Calculated properties

When the recoil ejection of F from the surface of bare m-HfO2(-111) surface with HF added (0.8 per nm²) (8.47 eV primary knock-on atom F, 0.81 Å deeper than the outermost atom, 2 F–Hf bonds to the slab, directed along the normal toward vacuum, 1.31 nm² cell, 0 K, one simulation) is calculated with r²SCAN molecular dynamics (remark: the fragment may still share charge with the slab where its flight was stopped), the restoring force F acting on the recoiling F atom at 5.91 fs is 2.68 eV/Å, the restoring force F acting on the recoiling F atom at 12.35 fs is 2.81 eV/Å, the restoring force F acting on the recoiling F atom at 18.33 fs is 2.36 eV/Å, the restoring force F acting on the recoiling F atom at 26.37 fs is 1.71 eV/Å, the restoring force F acting on the recoiling F atom at 35.26 fs is 1.20 eV/Å and the restoring force F acting on the recoiling F atom at 44.26 fs is 0.88 eV/Å.
When the recoil ejection of F from the surface of initially bare W(110), then modified (added F: 28.3 per nm²) (kick along the outward normal to the F atom, which has 1 F-W bond to the surface and is outermost, 0.85 nm² cell at 0 K, one trajectory after a recoil of 6.796 eV) is calculated with r²SCAN molecular dynamics, the restoring force F acting on the recoiling F atom at 6.84 fs is 4.60 eV/Å, the restoring force F acting on the recoiling F atom at 15.42 fs is 3.20 eV/Å, the restoring force F acting on the recoiling F atom at 26.8 fs is 1.38 eV/Å, the restoring force F acting on the recoiling F atom at 38.49 fs is 0.72 eV/Å and the restoring force F acting on the recoiling F atom at 54.56 fs is 0.34 eV/Å.